First-principles data

[BEEF-vdW] (001)-oriented Zr2PdSe6 surface (C2/m), 10.1 Å slab: density of states within about 0.2 eV of the Fermi level = 0.662 states/eV per atom
[HSE06] Ru5Ir (P-62m): density of states within about 0.2 eV of the Fermi level = 0.604 states/eV per atom
[r²SCAN] ScAl2Si2 (P-3m1): density of states within about 0.2 eV of the Fermi level = 0.346 states/eV per atom
[HSEsol] (11-20)-oriented VB3 surface (R-3m), 5.8 Å slab: density of states within about 0.2 eV of the Fermi level = 0.197 states/eV per atom
[PBEsol] Y2PdAs2 (P63mc): density of states within about 0.2 eV of the Fermi level = 0.208 states/eV per atom
[HSE06] (110)-oriented AgAuPdSn surface (F-43m), 9.2 Å slab (remark: doubtful): density of states within about 0.2 eV of the Fermi level = 0.244 states/eV per atom
[HSE06] (001)-oriented TiTaSb surface (I4/mmm), 14.3 Å slab: density of states within about 0.2 eV of the Fermi level = 0.514 states/eV per atom
[LDA] (100)-oriented Zr2Al3 surface (Fdd2), 11.9 Å slab: density of states within about 0.2 eV of the Fermi level = 0.692 states/eV per atom
[HSE06] MnAuZn2 (I-4m2): density of states within about 0.2 eV of the Fermi level = 0.273 states/eV per atom, spin polarisation near the Fermi level = -19.13 %, largest spin moment on one atom = 4.353 μB
[r²SCAN] (101)-oriented Hf2TiRh3 surface (P4/mmm), 8.8 Å slab: density of states within about 0.2 eV of the Fermi level = 0.840 states/eV per atom
[MGGAC] (010)-oriented Ca2YAu2AgIn3 surface (Amm2), 20.3 Å slab (remark: doubtful): density of states within about 0.2 eV of the Fermi level = 0.537 states/eV per atom
[r²SCAN] ScZr2N3, (10-10) film, about 11 Å thick ({211} on the underlying cubic axes), with C for the outermost N: density of states within about 0.2 eV of the Fermi level = 0.386 states/eV per atom
[PBEsol] (10-10)-oriented Ni5Si surface (P-62m), 3.7 Å slab: density of states within about 0.2 eV of the Fermi level = 1.233 states/eV per atom, spin polarisation near the Fermi level = -57.97 %, largest spin moment on one atom = 0.465 μB
[r2SCAN+rVV10] PtPd2Te3Se3 (R3), ultrathin sheet, 3 ML: density of states within about 0.2 eV of the Fermi level = 0.371 states/eV per atom
[r2SCAN+rVV10] HfTaSe (P4/nmm), ultrathin sheet, 1-layer slab (remark: doubtful): density of states within about 0.2 eV of the Fermi level = 0.610 states/eV per atom
[OFR2] (010)-oriented Sc5SeS5 surface (P-1), 10.9 Å slab: density of states within about 0.2 eV of the Fermi level = 0.430 states/eV per atom